Computed values

Within transition-state theory on optB88-vdW//r2SCAN+rVV10, ethanethiol adsorbed on bare W(110) slab (lateral cell area: 1.13 nm²) (remark: not checked against measurements) is found to have an activation energy of non-dissociative desorption at 250 °C (Arrhenius) of 1.58 eV, a log10 of the rate coefficient for molecular desorption in s⁻¹ at 150 °C of -1.3, a log10 of the rate coefficient for molecular desorption in s⁻¹ at 250 °C of 2.3, a log10 of the rate coefficient for molecular desorption in s⁻¹ at 350 °C of 4.7 and a log10 of the rate coefficient for molecular desorption in s⁻¹ at 450 °C of 6.4.

Tricarbonyl(1,3-cyclohexadiene)ruthenium adsorbed on a full inhibitor layer of acetylacetone (enol) (bound by Hacac → C5H7O2* + ½ H2; 2.5 per nm²) on bare Ru(0001) slab (lateral cell area: 1.57 nm²) was studied in transition-state theory on r2SCAN+rVV10 (remark: not checked against measurements; with estimated vibrations), where its activation energy of non-dissociative desorption at 250 °C (Arrhenius) equals 0.68 eV, its log10 of the frequency factor for molecular desorption in s⁻¹ at 250 °C equals 18.1, its log10 of the rate coefficient for molecular desorption in s⁻¹ at 150 °C equals 10.0, its log10 of the rate coefficient for molecular desorption in s⁻¹ at 250 °C equals 11.5 and its log10 of the rate coefficient for molecular desorption in s⁻¹ at 350 °C equals 12.6.

Within transition-state theory on optB88-vdW//r2SCAN+rVV10, tricarbonyl(trimethylenemethane)ruthenium adsorbed on a full inhibitor layer of butyl(dimethylamino)dimethylsilane (bound by SiMe2(nBu)(NMe2) + H* → SiC6H15* + C2H7N; 2.1 per nm²), less one molecule per cell, on amorphous SiO₂ with 4.1 OH/nm² (lateral cell area: 1.45 nm²) (remark: not checked against measurements; one patch of a glass that a learned potential made; the slab has a lower form; with estimated vibrations) is found to have an activation energy of non-dissociative desorption at 250 °C (Arrhenius) of 0.76 eV, a log10 of the rate coefficient for molecular desorption in s⁻¹ at 150 °C of 8.4, a log10 of the rate coefficient for molecular desorption in s⁻¹ at 250 °C of 10.2 and a log10 of the rate coefficient for molecular desorption in s⁻¹ at 350 °C of 11.4.

Within transition-state theory on rev-vdW-DF2//r2SCAN+rVV10, MoCl5 adsorbed on a full inhibitor layer of acetic acid (bound by AcOH + OH* → C2H3O2* + H2O; 5.4 per nm²), less one molecule per cell, on amorphous Al₂O₃ with 7.2 OH/nm² (lateral cell area: 1.11 nm²) (remark: not checked against measurements; one patch of a glass that a learned potential made; the reference layer relaxed to a lower form; the slab has a lower form; with estimated vibrations) is found to have an activation energy of non-dissociative desorption at 400 °C (Arrhenius) of 0.93 eV, a log10 of the rate coefficient for molecular desorption in s⁻¹ at 250 °C of 10.5 and a log10 of the rate coefficient for molecular desorption in s⁻¹ at 400 °C of 12.5.

Bis(ethylcyclopentadienyl)ruthenium adsorbed on a full inhibitor layer of thiophene (bound by thiophene → C4H3S* + ½ H2; 3.9 per nm²), less one molecule per cell, on clean TiN(100) (lateral cell area: 1.78 nm²) was studied in transition-state theory on rev-vdW-DF2//r2SCAN+rVV10 (remark: not checked against measurements; with estimated vibrations), where its activation energy of non-dissociative desorption at 250 °C (Arrhenius) equals 0.89 eV, its log10 of the rate coefficient for molecular desorption in s⁻¹ at 150 °C equals 7.6, its log10 of the rate coefficient for molecular desorption in s⁻¹ at 250 °C equals 9.7 and its log10 of the rate coefficient for molecular desorption in s⁻¹ at 350 °C equals 11.0.

C6H6 adsorbed on a-Si₃N₄ surface bearing 4.3 NH₂ groups and 4.3 NH groups per nm² (lateral cell area: 1.16 nm²) was studied in transition-state theory on optB88-vdW//r2SCAN+rVV10 (remark: not checked against measurements; one patch of a glass that a learned potential made; the slab has a lower form), where its activation energy of non-dissociative desorption at 250 °C (Arrhenius) equals 0.49 eV, its log10 of the rate coefficient for molecular desorption in s⁻¹ at 150 °C equals 9.1, its log10 of the rate coefficient for molecular desorption in s⁻¹ at 250 °C equals 10.2, its log10 of the rate coefficient for molecular desorption in s⁻¹ at 350 °C equals 11.0 and its log10 of the rate coefficient for molecular desorption in s⁻¹ at 450 °C equals 11.5.

Within transition-state theory on optB88-vdW//r2SCAN+rVV10, MoO2Cl2 adsorbed on a full inhibitor layer of butylamine (bound by BuNH2 → C4H10N* + ½ H2; 5.9 per nm²), less one molecule per cell, on bare Mo(110) (1.54 nm² cell) (remark: not checked against measurements; it binds more strongly between the inhibitors; the adsorbed precursor is ionized, so this holds only at about one per cell; with estimated vibrations) is found to have an activation energy of non-dissociative desorption at 400 °C (Arrhenius) of 0.88 eV, a log10 of the rate coefficient for molecular desorption in s⁻¹ at 250 °C of 7.9, a log10 of the rate coefficient for molecular desorption in s⁻¹ at 400 °C of 9.8 and a log10 of the rate coefficient for molecular desorption in s⁻¹ at 550 °C of 11.0.

Within transition-state theory on optB88-vdW//r2SCAN+rVV10, tetrakis(dimethylamido)hafnium adsorbed on clean NiAl(110) (lateral cell area: 0.92 nm²) (remark: not checked against measurements; crowded by its periodic images) is found to have an activation energy of non-dissociative desorption at 250 °C (Arrhenius) of 2.23 eV, a log10 of the rate coefficient for molecular desorption in s⁻¹ at 150 °C of -3.1, a log10 of the rate coefficient for molecular desorption in s⁻¹ at 250 °C of 2.0, a log10 of the rate coefficient for molecular desorption in s⁻¹ at 350 °C of 5.4 and a log10 of the rate coefficient for molecular desorption in s⁻¹ at 450 °C of 7.9.